Simulation summary

## InCrS3 (R-3), temperature: 300
Boltzmann equation in r2SCAN results
average phonon broadening relative to mode frequency at 300 K from the BTE with the r2SCAN functional: 1.47 %
fractional contribution of intermode tunnelling to κ_ph at T = 300 K from the phonon Boltzmann equation in r2SCAN: 3.04 %

## Cu2Zn3Se5 (R3m)
r2SCAN, for the best-conducting or the mean polarisation results
first plasmon energy E_p (best-conducting or mean polarisation): 1.70 eV

## La2Ti2O5S2 (I4/mmm)
DFT-r2SCAN results
total magnetic moment per atom: 0.00 Bohr magnetons per atom

## trifluoroamine oxide(11-2) slab (Cc)
r2SCAN+rVV10 results
specific surface energy: 0.11 J/m²

## Ag2GeTe3(101) slab (Cc)
r2SCAN+rVV10 results
remark: may be polar
specific surface energy: 0.43 J/m²

## InGa2AlBi2Sb2 (R3m)
DFT-r2SCAN results
average volume per atom: 32.1 Å³/atom

## Sn3Se4 (R-3m)
DFT-r2SCAN results
charge-current spin polarization P_j (majority spin positive): 0.00 %
ħω_p (minimum over directions): 2.81 eV
maximum plasma frequency over all directions: 3.15 eV
ρλ: 29.2 10⁻¹⁶ Ω m²
minimum ρλ over the transport axes: 27.2 10⁻¹⁶ Ω m²
resistivity scaling figure of merit ρ_0 × λ (worst axis): 34.1 10⁻¹⁶ Ω m²

## RhSiSe (Pbca)
DFT-HSE06 results
calculated bandgap: 1.24 eV

## Be2GeS4 (I-4), temperature: 300
r2SCAN+rVV10 results
c-axis κ_lat at 300 K from first-principles Boltzmann transport (r²SCAN): 23.41 W/mK

## CuVF6 (P-1)
DFT-r2SCAN results
B_0: 30 GPa

## Na2LiMgB6C6 (R3)
r2SCAN with the coupling to phonons results
r2SCAN Sommerfeld coefficient: 12.75 mJ/(mol K²)

## Ni3CuAl5 (R3m)
DFT-r2SCAN results
modulus of elasticity in shear: 69 GPa
modulus of elasticity: 180 GPa

## HgGeSe (P21/m)
r2SCAN+rVV10 results
modulus of elasticity in shear: 11 GPa
modulus of elasticity: 30 GPa

## CaLa2CeN4 (C2/m), temperature: 600, bands: hse06, carriers: electrons, doping: 19
r2SCAN's bands fitted to HSE06's (with spin-orbit coupling) results
E_g of the adopted band structure in HSE06 with spin-orbit interaction: 1.56 eV

## VCoB3 (Cmcm)
DFT-r2SCAN results
E_form: -0.60 eV/atom

## dilithium telluride(11-21) slab (P63/mmc)
r2SCAN+D4 results
specific surface energy: 0.29 J/m²

## Si18BC16N (Pm)
DFT-r2SCAN results
total magnetic moment per atom: 0.00 Bohr magnetons per atom

## LiCuO2 (Fd-3m)
r2SCAN+U results
largest atomic magnetic moment: 0.99 μB
magnetic polarization J: 0.68 T
lowest energy among non-FM spin configurations, referenced to FM: 23 meV per magnetic atom

## PtGeTe (Pca21)
Boltzmann transport at a constant relaxation time (r2SCAN's bands fitted to HSE06's, with spin-orbit coupling) results
peak thermoelectric power factor (PF) for electrons at 600 K with a constant relaxation time of 10 fs: 21.4 μW/(cm K²)
maximum n-type power factor along the best axis at 600 K (τ = 10 fs): 28.5 μW/(cm K²)
maximum p-type power factor at 600 K (τ = 10 fs): 75.5 μW/(cm K²)
p-type PF_max (best axis, 600 K, τ = 10 fs): 83.2 μW/(cm K²)
Seebeck coefficient α (no doping, 600 K): 175 uV/K
electron transport effective mass at 600 K and a carrier density of 10²¹ cm⁻³: 0.49 mₑ

## Ba3Sc2IrO9(010) slab (Immm)
DFT-r2SCAN results
specific surface energy: 1.18 J/m²

## tantalum oxide phosphate (Imm2)
DFT-r2SCAN results
modulus of elasticity in shear: 91.8 GPa
modulus of elasticity: 234 GPa

## Sn2MoS2 (P-6m2)
DFT-r2SCAN results
charge-current spin polarization P_j (majority spin positive): 0.00 %
ħω_p (minimum over directions): 0.79 eV
maximum plasma frequency over all directions: 8.03 eV
ρλ: 14.6 10⁻¹⁶ Ω m²
minimum ρλ over the transport axes: 9.9 10⁻¹⁶ Ω m²
resistivity scaling figure of merit ρ_0 × λ (worst axis): 415.8 10⁻¹⁶ Ω m²

## LiRu2Si(331) slab (Fm-3m)
DFT-r2SCAN results
workfunction: 3.75 eV

## MoS2 (P63/mmc), carriers: holes
PBEsol, with HSE06's band energies results
μ_p along the axis of maximum hole mobility, from full matrix elements: 830 cm²/Vs
basal-plane μ_p: 830 cm²/Vs
c-axis hole mobility (tetragonal, trigonal or hexagonal crystal): 350 cm²/Vs
weighted hole mobility μ(m*_DOS/m_e)^(3/2): 330 cm²/Vs
τ_m (holes): 240 fs
abs(S) at n_h = 10¹⁸ cm⁻³ (same model): 380 uV/K